Simulation summary

r²SCAN+rVV10 predicts that C18H16Ge (No. 15) has a VB1–VB2 splitting of 0.00 eV.

r²SCAN gives Pd2AuSn2 (No. 164) a cell volume per atom of 19.8 A^3/atom.

r²SCAN predicts that PtIn4Ga (No. 141) has an interband ε2 averaged over 800–2500 nm of 34.

r²SCAN gives L12 La3In (Pm-3m) a 5d orbital population per La atom (occupied states) of 2.3, a lanthanum 5d band centre (filled states only, Fermi level at zero) of -1.03 eV, a 4f orbital population per La atom (occupied states) of 0.1, a lanthanum 4f band centre (filled states only, Fermi level at zero) of -0.73 eV, a 5s orbital population per In atom (occupied states) of 1.2 and an indium 5s band centre (filled states only, Fermi level at zero) of -5.15 eV.

r²SCAN+U gives KBa4U3O12 (No. 229) a net magnetic moment μ of 0.00 μB per atom.

r²SCAN+rVV10 predicts that C17H16O (No. 4) has a theoretical direct gap Eg^dir of 3.37 eV.

r²SCAN+rVV10 predicts that RbSiH (No. 11) has a ΔEf of -0.16 eV/atom.

r²SCAN predicts that MnFe3 (No. 44) has a partial DOS of Mn 3d states at EF per eV and Mn atom of 0.31 and a partial DOS of Fe 3d states at EF per eV and Fe atom of 0.57.